Simulation summary

- orthorhombic Ga3BNP3 (space group Amm2), neutral gallium vacancy defect (Vac_Ga) (next to 1 N), 32-atom host supercell, chemical potentials taken from the elemental phases: rev-vdW-DF2 (remark: doubtful: it includes the strain energy of another functional's geometry) E_form 3.07 eV
- triclinic TiMo3Se5Te3 (space group P1), neutral molybdenum vacancy defect (Vac_Mo) (site 1 of 3), 24-atom host supercell, chemical potentials taken from the elemental phases: SevenNet-0 (machine-learned potential) (remark: doubtful: it includes the strain energy of another functional's geometry) E_form 2.93 eV
- Ba3CaMg (space group Cmcm), neutral Ca-on-Ba antisite (4-fold site), 30-atom cell, from the pure elements: HSE06 (remark: doubtful: it includes the strain energy of another functional's geometry) E_form 0.04 eV
- tetragonal NbWMo2 (space group P4/mmm), neutral niobium vacancy defect (Vac_Nb), 32-atom host supercell, chemical potentials taken from the elemental phases: HSE06 (remark: doubtful: it includes the strain energy of another functional's geometry) E_form 5.48 eV
- cubic Li4HF3 (space group Pm-3m), neutral hydrogen vacancy defect (Vac_H), 32-atom host supercell, chemical potentials taken from the elemental phases: LDA (remark: doubtful: it includes the strain energy of another functional's geometry) E_form 2.09 eV
- rhombohedral Ga2B5P6Sb (space group R3m), neutral phosphorus vacancy defect (Vac_P) (site 1 of 6), 42-atom host supercell, chemical potentials taken from the elemental phases: PBEsol (remark: doubtful: a label or description may not fit the structure that was computed) E_form 2.25 eV
- orthorhombic Hf5IrGa2 (space group Fmmm), neutral hafnium vacancy defect (Vac_Hf) (4-fold site), 32-atom host supercell, chemical potentials taken from the elemental phases: SOGGA (remark: doubtful: it includes the strain energy of another functional's geometry) E_form 2.48 eV
- V3Mo2Pd (space group P4/mmm), neutral Pd vacancy, 24-atom cell, from the pure elements: PBEsol E_form 2.39 eV